{"formula": "triclinic CaMgGe₄O₁₀", "sg": "P1", "xc": "r2SCAN", "enthalpy of mixing ΔH_mix from the P1̄ end members CaGe₂O₅ and MgGe₂O₅ [meV/atom]": 18.10}